Simulation summary

clean α-Al₂O₃(0001), surface Al atom (bonded to 4 O; 1.9 Å below the adsorbate-free surface's top heavy atom) beside the adsorbed product of the step SiCl3* → SiCl2* + Cl* (earlier: Si2Cl6 dissociates at its bond to SiCl3; SiCl3 = trichlorosilyl), adsorbed at a surface density of 0.73 × 10¹⁴ per cm² by r2SCAN+rVV10 (remark: the product may have lower forms) -> shortest Al–O bond length 1.72 Å, largest bonded Al–O distance 2.07 Å